Simulation summary

According to BLYP, Ti2BiAlO6 (titanium bismuth aluminum oxide) in P4/mmm, no. 123 (external pressure of 2.5 GPa) has a DOS within ~0.2 eV of E_F of 0.085 states/eV per atom.
According to PBE, a sheet of GeBi2Te4 (+1% biaxial strain in its plane) has a strain-induced change in total energy of 1.308 meV atom⁻¹ and an average in-plane stress (tensile positive) of 0.953 N/m.
According to PBE, ordered LiCl0.75Br0.25 in R-3m, no. 166 (external pressure of 8 GPa) has a computed bandgap of 5.52 eV.
According to PBE, intermetallic CoIn2 in I4/mmm, no. 139 has a DOS within ~0.2 eV of E_F of 0.769 states/eV per atom, a mean carrier speed at the Fermi energy of 4.384 10⁵ m/s, a near-E_F spin polarization of -12.30 % and a maximum site-projected spin moment of 0.750 μB.
At the PET-OMat-S (machine-learned potential) level, Al3AsSe3 in R3m (remark: without LO-TO splitting) shows a highest phonon wavenumber at q = 0 (without LO–TO splitting) of 272 cm-1.
According to LDA, BaCaOSe in P4/mmm, no. 123 (external pressure of 3 GPa) (remark: doubtful) has a harmonic mean of the directional hole effective masses of 1.025 m0.
According to vdW-DF-cx, Nb2CN in Imma, no. 74 has a DOS within ~0.4 eV of E_F of 0.367 states/eV per atom.
At the PBE level, intermetallic Ni4Ag3In3 in P2/m, no. 10 (biaxially strained by +0.75% in the (100) plane) shows a DOS within ~0.2 eV of E_F of 0.613 states/eV per atom, a strain-induced change in total energy of 0.966 meV atom⁻¹ and an avg. in-plane stress (+ = tension) of 1.242 GPa.
At the PBE level, Cd3S2Se in P3m1, no. 156 (biaxially strained by +1.5% in the (0001) plane) shows a computed direct band gap of 0.679 eV.
According to LDA, V2GaO4 (vanadium gallium oxide) in Fd-3m, no. 227 (biaxially strained by -1% in the (110) plane) has a ρ_calc of 5.820 g/cm³, a mean nearest-neighbour distance of 1.864 Å, a min. O–1NN distance of 1.807 Å, a longest O bond length in the first coordination shell of 2.008 Å and a relative change in the (110) interplanar spacing of 1.274 %.
According to PBEsol, Na2CuF4 (sodium copper fluoride) in P21/c, no. 14 (biaxially strained by +0.75% in the (100) plane) has a longest F bond length in the first coordination shell of 1.926 Å and a relative change in the (100) interplanar spacing of -0.617 %.
According to PET-OMAD-S (machine-learned potential), ordered Ge0.75Si0.25 in C2/m, no. 12 (biaxially strained by -0.8% in the (100) plane) (remark: without LO-TO splitting) has a highest phonon wavenumber at q = 0 (without LO–TO splitting) of 455 cm-1.
At the TPSS level, Tl3AsO3 in R3m, no. 160 (remark: doubtful) shows a harmonic mean of the directional hole effective masses of 1.117 m0.
According to r²SCAN, ScGaAl2N4 (scandium gallium aluminum nitride) in P-42m, no. 111 has a volume per atom of 11.7 A^3/atom.
According to PBE, thiospinel CoNi2S4 in Fd-3m, no. 227 has a DOS within ~0.4 eV of E_F of 0.556 states/eV per atom.
At the PET-OMat-S (machine-learned potential) level, Pb2NbTiO6 (lead niobium titanium oxide) in P4/mmm, no. 123 (biaxially strained by +1.2% in the (110) plane) shows a strain-induced change in total energy of 3.111 meV atom⁻¹ and an avg. in-plane stress (+ = tension) of 3.124 GPa.
According to WC, Sc2Bi2As3Br3 in C2/m has a DOS within ~0.2 eV of E_F of 0.157 states/eV per atom.
According to PBE, PFeO3 in P4mm, no. 99 (external pressure of 5 GPa) has a volume per atom of 11.3 A^3/atom.
According to r2SCAN+D3(BJ), LiNbNCl in P-6m2, no. 187 (biaxially strained by +0.8% in the (0001) plane) has a volume per atom of 13.2 A^3/atom.
According to LDA, NbHfSTe3 in P3m1 has a DOS within ~0.2 eV of E_F of 0.635 states/eV per atom.
According to PBE+rVV10L, intermetallic CrFeZnIn in P4mm, no. 99 has a volume per atom of 15.1 A^3/atom.
At the r²SCAN level, BaV2O4 (barium vanadium oxide) in Pca21, no. 29 shows a computed gap between occupied and unoccupied bands at the sampled k-points (may overestimate the band gap, reported as 0 below 0.1 eV) of 0.55 eV.
According to GW (G0W0 from LDA), PbBrI in F-43m, no. 216 (external pressure of 4 GPa) has a computed bandgap of 2.99 eV.
According to EAM (force field), L12 Au3Ni in Pm-3m (at 6 GPa) has a lowest optical-branch frequency at the BZ center (negative for an imaginary mode) of 89.49 cm-1.